| Compound | Symmetry | Case | Functional | Result |
|---|---|---|---|---|
| Cu4Ag2Al9 | C2/m, monoclinic | uniaxially strained by -0.75% along [010] | AM05 | DOS within ~0.4 eV of EF 0.317 states/eV per atom |
| Hf2Te | C2/m, monoclinic | biaxially strained by +2% in the (001) plane | PBEsol | DOS within ~0.4 eV of EF 0.743 states/eV per atom; energy relative to the unstrained structure 8.676 meV per atom; avg. in-plane stress (+ = tension) 3.021 GPa |
| MgTi2O4 | Fd-3m | +1.2% uniaxial strain along [111] | GFN1-xTB (tight binding) | DOS within ~0.4 eV of EF 1.110 states/eV per atom; energy relative to the unstrained structure 0.663 meV per atom; stress along the uniaxial loading direction (positive for tension) 1.851 GPa |
| TaNbVWTe8 | Cm, monoclinic | biaxially strained by +1.5% in the (100) plane | r²SCAN+rVV10 | DOS within ~0.4 eV of EF 0.420 states/eV per atom; electron spin polarization in an energy window around EF -2.30 %; largest local magnetic moment (spin contribution) 1.664 μB; energy relative to the unstrained structure 4.515 meV per atom; avg. in-plane stress (+ = tension) 1.731 GPa |
| Y8C2BiPb3 | Amm2, orthorhombic | - | HSE12s | DOS within ~0.4 eV of EF 0.407 states/eV per atom |
| BaPtSi | P213, cubic | - | r2SCAN | DOS within ~0.4 eV of EF 0.274 states/eV per atom |
| NbMo3Se6Te2 | P3m1, trigonal | - | r²SCAN+D3(BJ) | DOS within ~0.4 eV of EF 0.263 states/eV per atom |
| Pb3CGe2 | P-4m2, tetragonal | - | LDA | DOS within ~0.4 eV of EF 0.270 states/eV per atom |